First-principles data

compound	system	functional	remark	result
Si(100)-(2×1):Cl with one Cl per dimer atom	etch step (*O)(*Si)(*SiCl)SiCl + HCl(g) → (*Si)(*SiCl)SiCl2···*OH (HCl adding across the Si-O back bond; O inserted in one of its back bonds), simulation box with 1.18 nm² in-plane area	transition-state theory on RPBE//r2SCAN+rVV10	r2SCAN+rVV10 missed its lab check on barriers	log10 of the rate of crossing the barrier in s⁻¹ (from the gas at 1 Torr, per free site, 25 °C) -30.9; log10 of the rate of crossing the barrier in s⁻¹ (from the gas at 1 Torr, per free site, 250 °C) -16.6; log10 of the rate of crossing the barrier in s⁻¹ (from the gas at 1 Torr, per free site, 600 °C) -8.8
OH-covered amorphous SiO2 (4.1 nm⁻²)	etch step (*O)3Si(OH) + HF(g) → (*O)3SiF + H2O(g) (HF replacing OH, with a neighbouring group of the surface as the proton's relay), site with one Si atom initially bonded to four O atoms (1.60, 1.63, 1.64, 1.64 Å), 1.45 nm² surface cell	transition-state theory on r2SCAN+rVV10	this method missed its lab check on barriers; one patch of a glass that a learned potential made; one site of one small amorphous model; the surface is metastable, as it has a lower form	log10 of the rate of crossing the barrier in s⁻¹ (from the gas at 1 Torr, per free site, 250 °C) -6.7; log10 of the rate of crossing the barrier in s⁻¹ (from the gas at 1 Torr, per free site, 600 °C) -3.5; log10 of the rate constant of crossing the barrier in s⁻¹ (from the adsorbed state, 25 °C) -13.0; log10 of the rate constant of crossing the barrier in s⁻¹ (from the adsorbed state, 250 °C) -2.4; log10 of the rate constant of crossing the barrier in s⁻¹ (from the adsorbed state, 600 °C) 3.2